DFT (PBEsol) gives CaNi$_2$SiAs [#107] a volume of 15.3 Å³ per atom.
r2SCAN meta-GGA predicts that a (010) surface slab of RbAg$_2$Cl$_3$ (thickness ≈ 8 Å, indices referred to the ordered cell, Au substituted for the outermost Ag) has an electron affinity of 3.96 eV.